{"formula": "solid Gd(thd)3(bipy)", "case": "molecular crystal, space group P-1, 2 formula units per primitive cell, hypothetical packing copied from the Dy analogue", "xc": "rev-vdW-DF2", "average Gd-O bond distance [Å]": 2.341, "average Gd-N bond distance [Å]": 2.600, "shortest intermolecular H···H distance [Å]": 2.03, "smallest intermolecular C–H separation [Å]": 2.70, "shortest intermolecular C···C distance [Å]": 3.39}